Calculated properties

1. Li$_2$AcIn in Fm$\bar{3}$m: r2SCAN+rVV10 magnetic moment 0.00 Bohr magnetons per atom
2. zinc blende CdTe in F$\bar{4}$3m: r2SCAN+rVV10 magnetic moment 0.00 Bohr magnetons per atom